{"compound": "LiNbO3", "space_group": "Pna21", "system": "+2.4% biaxial strain in the (001) plane", "method": "PBEsol", "energy relative to the unstrained cell [meV/atom]": 7.368, "mean in-plane stress, positive in tension [GPa]": 4.010}
{"compound": "Al₄Ga₄NP₇", "space_group": "Cm, monoclinic", "system": "[001]–[010] shear strain: +2.4%", "method": "PBE", "energy relative to the unstrained cell [meV/atom]": 1.547, "shear stress [GPa]": 1.057}
{"compound": "Nb₃ZrHf₂N₆", "space_group": "P3m1, trigonal", "system": "+2% (0001) biaxial strain, out-of-plane dimension fixed", "method": "MACE-MPA-0 (machine-learned potential)", "energy relative to the unstrained cell [meV/atom]": 15.60, "mean in-plane stress, positive in tension [GPa]": 10.26}
{"compound": "MoSeTe", "space_group": "P3m1, trigonal", "system": "ε_biax = +0.75% in the (0001) plane", "method": "PBE+D3(BJ)", "energy relative to the unstrained cell [meV/atom]": 1.304, "mean in-plane stress, positive in tension [GPa]": 1.371}
{"compound": "Cu3Sn", "space_group": "P63/mmc", "system": "+3% uniaxial strain along [1-100]", "method": "r2SCAN", "remark": "doubtful: the k-mesh, or the interpolation on it, may be too coarse", "energy relative to the unstrained cell [meV/atom]": 2.585}
{"compound": "Fe7Co", "space_group": "Immm", "system": "+1% biaxial strain in the (001) plane, other dimensions held", "method": "MACE-MPA-0 (machine-learned potential)", "energy relative to the unstrained cell [meV/atom]": 3.738, "mean in-plane stress, positive in tension [GPa]": 4.958}
{"compound": "LiAuSb", "space_group": "F-43m", "system": "-1.5% uniaxial strain along [110]", "method": "PET-MAD-S 1.6 (machine-learned potential)", "energy relative to the unstrained cell [meV/atom]": -0.193, "uniaxial stress, positive in tension [GPa]": 0.115}
{"compound": "Fe₂BaPAs", "space_group": "I4mm, tetragonal", "system": "ε_biax = +1.5% in the (110) plane", "method": "PET-MAD-S 1.6 (machine-learned potential)", "energy relative to the unstrained cell [meV/atom]": 4.278, "mean in-plane stress, positive in tension [GPa]": 2.452}
{"compound": "Au₂NaKRb₄O₂", "space_group": "P4/mmm, tetragonal", "system": "ε_biax = -1.5% in the (001) plane", "method": "CHGNet 0.3.0 (machine-learned potential)", "energy relative to the unstrained cell [meV/atom]": 2.664, "mean in-plane stress, positive in tension [GPa]": -0.801}
{"compound": "FeCa₂SbO₆", "space_group": "P2₁/m, monoclinic", "system": "ε_biax = +1.5% in the (100) plane", "method": "MACE-MPA-0 (machine-learned potential)", "remark": "not the ground state", "energy relative to the unstrained cell [meV/atom]": 4.545, "mean in-plane stress, positive in tension [GPa]": 3.912}
{"compound": "hieratite (potassium silicofluoride)", "system": "+3% (001) biaxial strain, out-of-plane dimension fixed", "method": "r2SCAN", "energy relative to the unstrained cell [meV/atom]": 4.173, "mean in-plane stress, positive in tension [GPa]": 1.431}
{"compound": "perovskite magnesium metagermanate", "space_group": "Pnma, orthorhombic", "system": "uniaxial [001] strain of +3%", "method": "MACE-MPA-0 (machine-learned potential)", "energy relative to the unstrained cell [meV/atom]": 7.300, "uniaxial stress, positive in tension [GPa]": 8.035}
{"compound": "Ga₃InAs₃Sb", "space_group": "Amm2, orthorhombic", "system": "[010]–[100] shear strain: +4.5%", "method": "PBEsol", "energy relative to the unstrained cell [meV/atom]": 3.650, "shear stress [GPa]": 1.025}
{"compound": "AlGaIn₆N₈", "space_group": "P3m1, trigonal", "system": "+3% (0001) biaxial strain, out-of-plane dimension fixed", "method": "MACE-MPA-0 (machine-learned potential)", "energy relative to the unstrained cell [meV/atom]": 23.27, "mean in-plane stress, positive in tension [GPa]": 7.835}
{"compound": "CdMgSTe", "space_group": "P3m1, trigonal", "system": "+3% (0001) biaxial strain, out-of-plane dimension fixed", "method": "PBE+D3(BJ)", "energy relative to the unstrained cell [meV/atom]": 15.95, "mean in-plane stress, positive in tension [GPa]": 2.731}
{"compound": "GeSi₃", "space_group": "R3m, rhombohedral", "system": "ε_biax = +4.5% in the (0001) plane", "method": "GFN1-xTB (tight binding)", "energy relative to the unstrained cell [meV/atom]": 42.21, "mean in-plane stress, positive in tension [GPa]": 5.897}
{"compound": "InAl3P4", "space_group": "P3m1", "system": "+3% biaxial strain in the (11-20) plane", "method": "GFN1-xTB (tight binding)", "energy relative to the unstrained cell [meV/atom]": 16.57, "mean in-plane stress, positive in tension [GPa]": 3.820}
{"compound": "PbNb₂O₆ (lead niobate)", "space_group": "R3, rhombohedral", "system": "ε_biax = +1% in the (0001) plane", "method": "PBEsol", "energy relative to the unstrained cell [meV/atom]": 1.420, "mean in-plane stress, positive in tension [GPa]": 2.066}
{"compound": "boehmite (HAlO₂)", "space_group": "Cmc2₁, orthorhombic", "system": "ε_biax = +0.8% in the (010) plane", "method": "PBE+D3(BJ)", "energy relative to the unstrained cell [meV/atom]": 1.022, "mean in-plane stress, positive in tension [GPa]": 2.966}
{"compound": "SiO2", "space_group": "C2/c", "system": "-0.8% uniaxial strain along [001]", "method": "non-SCC DFTB (tight binding)", "energy relative to the unstrained cell [meV/atom]": 0.105, "uniaxial stress, positive in tension [GPa]": -0.290}
{"compound": "ZnNi₂Zr₂Ge", "space_group": "Amm2, orthorhombic", "system": "uniaxial [010] strain of +2%", "method": "MACE-MPA-0 (machine-learned potential)", "energy relative to the unstrained cell [meV/atom]": 3.004, "uniaxial stress, positive in tension [GPa]": 3.074}
{"compound": "ZnCdSSe", "space_group": "P3m1, trigonal", "system": "ε_biax = +0.5% in the (0001) plane", "method": "Stillinger-Weber (force field)", "energy relative to the unstrained cell [meV/atom]": 0.506, "mean in-plane stress, positive in tension [GPa]": 0.689}
{"compound": "TiSi₂O₆", "space_group": "C2, monoclinic", "system": "uniaxial [010] strain of +2%", "method": "MACE-MPA-0 (machine-learned potential)", "energy relative to the unstrained cell [meV/atom]": 1.183, "uniaxial stress, positive in tension [GPa]": 1.228}
{"compound": "TiZr₃N₂", "space_group": "Pm, monoclinic", "system": "ε_biax = -2.4% in the (010) plane", "method": "PET-MAD-S 1.6 (machine-learned potential)", "energy relative to the unstrained cell [meV/atom]": 19.39, "mean in-plane stress, positive in tension [GPa]": -8.852}
{"compound": "SnSi7", "space_group": "P-43m", "system": "+1.5% uniaxial strain along [110]", "method": "LDA", "energy relative to the unstrained cell [meV/atom]": 2.125, "uniaxial stress, positive in tension [GPa]": 2.146}
{"compound": "sinoite (disilicon dinitride oxide)", "system": "+3% (100) biaxial strain, out-of-plane dimension fixed", "method": "CHGNet 0.3.0 (machine-learned potential)", "energy relative to the unstrained cell [meV/atom]": 21.67, "mean in-plane stress, positive in tension [GPa]": 9.262}
{"compound": "WSSe", "system": "sheet, +1.6% biaxial strain in its plane", "method": "r2SCAN", "energy relative to the unstrained cell [meV/atom]": 7.894, "mean in-plane stress, positive in tension [N/m]": 2.605}
{"compound": "W6Mo", "space_group": "Fmmm", "system": "-2% biaxial strain in the (010) plane", "method": "GFN1-xTB (tight binding)", "energy relative to the unstrained cell [meV/atom]": 22.70, "mean in-plane stress, positive in tension [GPa]": -11.12}
{"compound": "Al₄IrPt₃", "space_group": "R3, rhombohedral", "system": "uniaxial [0001] strain of -1%", "method": "PET-MAD-S 1.6 (machine-learned potential)", "energy relative to the unstrained cell [meV/atom]": 0.836, "uniaxial stress, positive in tension [GPa]": -1.968}
{"compound": "InScLu₂N₄", "space_group": "I4̄m2, tetragonal", "system": "ε_biax = -1.5% in the (110) plane", "method": "PBEsol", "energy relative to the unstrained cell [meV/atom]": 7.890, "mean in-plane stress, positive in tension [GPa]": -6.462}
{"compound": "beta-elemental tin", "system": "ε_biax = +1% in the (001) plane", "method": "GFN1-xTB (tight binding)", "energy relative to the unstrained cell [meV/atom]": 3.454, "mean in-plane stress, positive in tension [GPa]": 2.512}
{"compound": "AlInSb₂", "space_group": "P3m1, trigonal", "system": "ε_biax = +1.2% in the (0001) plane", "method": "PBE", "energy relative to the unstrained cell [meV/atom]": 2.778, "mean in-plane stress, positive in tension [GPa]": 1.095}